Simulation summary

formula	symmetry	system	functional	remark	result
Mo(110) slab with a p(2×1) array of O adatoms in threefold-coordinated hollows (½ monolayer)	-	surface Mo atom (bonded to 2 O and 10 Mo, and to N of the adsorbate; 0.9 Å below the adsorbate-free surface's top heavy atom) beside adsorbed atomic N, adsorbate coverage of 0.89 per nm²	r²SCAN on r²SCAN+rVV10 geometries	-	net Bader charge of the molybdenum atom in the ground state 0.96 e; net Bader charge of the core-ionized molybdenum atom, core-hole charge included 0.54 e
gas-phase BH(NH2)⁺ production via e⁻ + BH(NH2)2 → BH(NH2)⁺ + NH2 + 2e⁻	-	-	ωB97M-V//ωB97X-D3(BJ)	not checked against measurements	reaction threshold energy from thermochemistry at 0 K 12.36 eV
GaN (000-1) surface, 2×2, Ga adatoms, otherwise adsorbate-free	-	neutral O atom on N's site, in-plane supercell area 1.05 nm²	HSE06-D3(BJ)//r²SCAN+rVV10	r2SCAN+rVV10 missed its lab check; includes a rearrangement of the surface; the polar slab has an unscreened field; the reference has a trapped carrier, so it depends on that one's depth	segregation energy from the fifth atomic layer to the top atomic layer (a site that bears an adatom) (negative if favourable) -0.67 eV; total-energy difference E_3 − E_5 for segregation from the fifth to the third atomic layer -0.30 eV
gaseous Ru(O)H	-	name: hydridooxoruthenium	ωB97M-V//ωB97X-D3(BJ)	the doublet is spin-contaminated, so the true gap may differ much	E_elec(S = 1/2) − E_elec(S = 3/2) 0.33 eV
dissociative (e,2e) reaction of gas-phase MoCl4Br leading to neutral MoCl3Br and the Cl⁺ ion	-	-	r²SCAN-D4//ωB97X-D3(BJ)	not checked against measurements	reaction threshold energy from thermochemistry at 0 K 15.10 eV
clean Si(100)-p(2×2) with buckled dimers	-	one impact of a neutral 5 eV H atom, projectile launched perpendicular to the surface, aimed to miss top-layer silicon by 1.79 Å and silicon 1.4 Å deep by 0.84 Å, 0 K substrate, depths taken from the highest host atom, negative above it	r²SCAN molecular dynamics	the slab is thin for this impact; one trajectory, not a mean	depth of the impinging particle after 11.8 fs of simulation time 1.14 Å; depth of the impinging particle after 13.8 fs of simulation time 1.59 Å; depth of the impinging particle after 29.5 fs of simulation time 4.89 Å; depth of the impinging particle after 31.3 fs of simulation time 4.72 Å; depth of the impinging particle after 54 fs of simulation time 6.81 Å; depth of the impinging particle after 78 fs of simulation time 9.77 Å
low-cristobalite SiO2 (101) facet terminated by single silanols at 4.9/nm²	-	Mo atom (in Cl3H3MoN2; bonded to N and 3 Cl, and to O of the surface) of the adsorbed product of the step O-MoCl4* + N2H4 → O-MoCl3(NHNH2)* + HCl (earlier: MoCl5 binds at O-H and loses Cl as HCl), adsorbate coverage of 0.61 per nm²	r²SCAN on r²SCAN+rVV10 geometries	the product may have lower forms	net Bader charge of the molybdenum atom in the ground state 2.07 e; net Bader charge of the core-ionized molybdenum atom, core-hole charge included 1.80 e; Mo atomic spin moment (ground state) 1.18 Bohr magnetons; local spin moment of Mo in the presence of the core hole 0.88 Bohr magnetons; Bader electrons gained by the adsorbate upon core-hole creation (overestimates the charge transfer) 0.28
SiMeCl3 adsorbed on Ir(111), with a quarter layer of O in fcc hollows (2×2)	-	undissociated, 0.98 molecules/nm²	rev-vdW-DF2	not checked against measurements; at best metastable, as a reacted form is lower in r2SCAN+rVV10	E_slab+ads − E_slab − E_ads,free -0.59 eV
amorphous Ga-Zn-O with Ga:Zn = 2:1	-	O atom (bonded to 2 Ga and 1 Zn; 2.88 Å from the defect) at an O vacancy holding one H (charge +1; as H on metal; the missing O was bonded to 2 Ga and 2 Zn; nearest metals Ga at 1.8 Å, Zn at 2.1 Å, Ga at 2.4 Å, Zn at 2.6 Å and Ga at 3.4 Å)	LAK on r²SCAN geometries	such values missed their lab check; a learned potential made the glass	¹⁷O C_Q 5.48 MHz
amorphous InGaZnO4 of low density (4.75 g/cm³)	-	O atom (bonded to 2 In and 2 Zn; 3.82 Å from the defect) at an O vacancy holding two H (charge +2; as one H on metal and a hydroxyl; the missing O was bonded to 1 In, 1 Ga and 1 Zn; nearest metals Ga at 1.8 Å, In at 2.1 Å, Zn at 2.6 Å, Ga at 3.1 Å and Zn at 3.8 Å)	r²SCAN	not checked against measurements; a learned potential made the glass; without the cell's charged background, about 0.2 eV higher per unit of positive charge; with the core hole its sign may differ	initial-state O 1s core-level binding energy shift relative to the O average in the defect-free film 0.32 eV; initial-state O 1s core-level shift (CLS) from the same atom's binding energy in the pristine structure 0.07 eV
gas-phase dissociation SiPh(OMe)3⁺ → SiPh(OMe)2⁺ + OCH3	-	-	ωB97M-V//ωB97X-D3(BJ)	not checked against measurements	dissociation energy D_0 2.15 eV
wurtzite OZn	-	P-on-O substitution (P_O), neutral charge state, 1 unpaired electron, defect concentration 1 × 10²⁰ cm⁻³, T = 300 K, RTA	PBEsol (partly with r²SCAN force constants) + T-matrix and Boltzmann transport	the same calculation in r2SCAN missed its lab check; leaves out scattering by the defect's spin or reorientation; the change in the bonds probably reaches beyond the atoms calculated; sensitive to a small gap between the defect's levels	50% accumulation frequency of the lattice thermal conductivity 2.0 THz; phonon mean-free-path threshold below which 50% of heat conduction occurs 67 nm
Ti-doped tetragonal HfO2 (P42/nmc) with 6.25% of the cation sites substituted	-	Hf30Ti2O64 SQS supercell, one configuration, matched to the polar phase's (111) plane at +1% biaxial strain, own lowest-energy orientation	r²SCAN+rVV10	the tetragonal cell is distorted, and is tetragonal only on average	Q_Bader(Ti), mean 2.35 e; Q_Bader(Hf), mean 2.74 e; Q_Bader(O), mean -1.36 e
180° domain wall parallel to (21-30) in AlN (wurtzite, P6_3mc)	-	IDB*-type boundary kinked every 2½ cells, advancing by displacement of its kinks, biaxially strained by +2% in the plane normal to the polar axis	r²SCAN	not checked against measurements	domain wall energy per unit area 251.8 mJ/m²; barrier to domain-wall propagation by one step, whole wall moving together 163.6 mJ/m²; ΔP across the domain wall 251.0 μC/cm²
the gas-phase dissociative ionization e⁻ + BCl3(NCMe) → BCl3 + MeCN⁺ + 2 e⁻	-	NCMe: acetonitrile	ωB97M-V//ωB97X-D3(BJ)	not checked against measurements	reaction threshold energy from thermochemistry at 0 K 12.18 eV
aqueous complexation reaction [Si(C6H4O2)2(OH)2]²⁻ + C6H6O2 = [Si(C6H4O2)3]²⁻ + 2 H2O	-	ligand, in any protonation state: catecholate	ωB97M-V/SMD//B3LYP-D4 with no outer waters	not checked against measurements, and ωB97M-V/SMD's mean absolute error on binding constants is 8.1 log units	log10 equilibrium constant (25 °C) 9.1; Δ_rG° at 25 °C -51.7 kJ/mol
amorphous InGaZnO_x (In/Ga/Zn molar ratio 1/1/2)	-	Zn atom (bonded to 4 O; 3.52 Å from the defect) at an O vacancy holding one H (charge +1; as H on metal; the missing O was bonded to 2 Ga and 1 Zn; nearest metals Ga at 1.8 Å, Ga at 2.1 Å, Ga at 3.2 Å, Zn at 3.4 Å and Zn at 3.4 Å)	LAK on r²SCAN geometries	such values missed their lab check; a learned potential made the glass; includes a lasting rearrangement of the glass	⁶⁷Zn quadrupolar coupling constant C_Q -18.4 MHz
single gas-phase pair of neutral Zn and Ga atoms	-	energies in the center-of-mass system, classical scattering by the repulsive branch of the lowest state identified	scalar-relativistic LDA	not checked against measurements	momentum-transport cross section for collisions at 100 eV 3.61 Å²; momentum-transport cross section for collisions at 300 eV 2.30 Å²; momentum-transport cross section for collisions at 1000 eV 1.24 Å²; momentum-transport cross section for collisions at 3000 eV 0.629 Å²
uncovered (111) face of platinum	-	C atom (in CO; bonded to O, and to 3 Pt of the surface) of the adsorbed product of the step Mo(CO)6 → Mo(CO)5* + CO*, adsorbate coverage of 0.94 per nm²	RPBE ΔSCF on r²SCAN+rVV10 geometries	not checked against measurements; the program warned about the relaxation's electronic state; the product may have lower forms	C 1s core-level shift (work function of the adsorbate-free surface added) with respect to C bound to O and Mo in gaseous molybdenum hexacarbonyl -1.85 eV
gas-phase dissociative electron attachment e⁻ + SnMe3(NHMe) → SnMe3 + NHMe⁻	-	-	ωB97M-V//ωB97X-D3(BJ)	not checked against measurements	reaction threshold energy from thermochemistry at 0 K 2.58 eV
sapphire (Al2O3)	-	interstitial N (N_i), charge 0, C1 symmetry, local vibrational mode: the only one found about its light atoms, mainly a stretch of O-N	r²SCAN	its lab check passed, but had no case like this	ν_harm(¹⁵N) − ν_harm(¹⁴N) for isotopic substitution of the defect N -22.1 cm⁻¹; ¹⁶O → ¹⁸O isotope shift of the harmonic frequency for an O atom 1.33 Å from the defect N atom -36.3 cm⁻¹
F-terminated m-ZrO2(-111) (18.0 F nm⁻²)	-	reaction Zr* + 4 F* + 3 H2(g) → Zr vacancy + ZrH3F(g) + 3 HF(g) at a top Zr atom (originally bonded to already come out onto the surface, 6.4 Å from its site, and has 6 F), 1.33 nm² cell of a rebuilt version of the surface	RPBE//r²SCAN+rVV10	r2SCAN+rVV10 missed its lab check on which materials etch; the surface has many rebuilt forms, and lower ones may exist; the surface is metastable, as it has a lower form	overall reaction energy, normalised to the number of atoms removed 7.58 eV
CH3CCHCH adsorbed on Si-terminated PtSi(011) (axes b < a < c)	-	-	rev-vdW-DF2	this method missed its lab check	formation energy relative to CH4(g) and H2(g) 3.33 eV
bare TiN(100)	-	inhibitor layer of 1,2,4-triazole (bound by triazole → C2H2N3* + ½ H2), 1.78 nm² cell	r²SCAN+rVV10	this method missed its lab check on layers' densities and losses	saturation packing density, limited by available sites or by a loss of over 1.2 eV in energy gain relative to the first molecule 5.6 molecules per nm²
YAl3N4	Cm	interstitial O, an ordered alloy	r²SCAN with HSE06 band edges	a lower state may be missing; such peaks were too low in GaN	luminescence band maximum for radiative capture of a hole by the defect with charge -2 1.29 eV
Cu	Fm-3m	adsorbed atomic Cl on the (111) surface, unreconstructed, with the A step (close-packed, with a square microfacet), on the vicinal (557) surface with terraces 12.4 Å wide, one Cl per 7.6 Å of step, with Cl at the step, bonded to 2 Cu of the step's edge and 1 Cu of the terrace	GGA-PBEsol	converged only to about 0.04 eV	change in work function (Φ − Φ_clean) 0.21 eV
substitutional carbon defect (C_Si) near the SiO2-on-SiC interface (4H polytype, (1-100) plane)	-	2.0 Å into the 4H-SiC from interface 1, at a site bonded to 4 C, Fermi level at the VBM of 4H-SiC, against graphite and Si	HSE	one site in one model; includes a wider rearrangement of the stack; not checked against measurements	E_f (q = +2) 4.92 eV
otherwise clean silicon (001)-(2×1) surface	-	reaction Cl* + H* → HCl(g) (recombinative desorption) at the two atoms of one dimer (Ge-Cl and Ge-H), in-plane supercell area 2.36 nm²	r²SCAN+rVV10	-	zero-point correction to the activation barrier -0.08 eV; ΔE_ZPE of the reaction, with the products at infinite separation -0.06 eV
amorphous InGaZnO_x (In/Ga/Zn molar ratio 1/3/2)	-	O atom (bonded to 1 In and 2 Ga; 3.79 Å from the defect) at an O vacancy holding one H (charge -1; as H on metal; the missing O was bonded to 3 Ga; nearest metals Ga at 1.6 Å, Ga at 1.8 Å, Ga at 2.1 Å, Ga at 3.4 Å and Ga at 3.6 Å)	r²SCAN	not checked against measurements; a learned potential made the glass; metals trap two of the electrons, and in HSE06 such forms are almost never as stable as charge +1; without the cell's charged background, about 0.2 eV higher per unit of positive charge; with the core hole its sign may differ	initial-state O 1s core-level binding energy shift relative to the O average in the defect-free film 0.00 eV; initial-state O 1s core-level shift (CLS) from the same atom's binding energy in the pristine structure 0.00 eV
CH2CHCH2(ads) on CoSi2(110), mixed Co–Si termination	-	slab cell with a surface area of 1.21 nm²	rev-vdW-DF2	-	surface work function at 7.4 adsorbates/nm² 3.76 eV; average Bader charge per adsorbate at a coverage of 7.4 nm⁻² -0.71 e
interstitial F in amorphous In-Ga-Zn oxide (In:Ga:Zn = 2:1:2)	-	Fermi level at the conduction band minimum, against ½F2	HSE	a learned potential made the glass; not checked against measurements	standard deviation of the formation energy over sites, charge state -1 0.23 eV
amorphous InGaZnO_x (In/Ga/Zn molar ratio 2/3/1)	-	O atom (bonded to 3 Ga; 3.21 Å from the defect) at interstitial H (charge -1; as a hydroxyl; nearest metals Ga at 2.5 Å, Ga at 2.7 Å, In at 2.8 Å, In at 3.0 Å and Ga at 3.2 Å)	r²SCAN	such values missed their lab check; a learned potential made the glass; it may ionize in a larger cell; metals trap two of the electrons, and in HSE06 such forms are almost never as stable as charge +1	¹⁷O C_Q 5.97 MHz; electric field gradient asymmetry parameter 0.51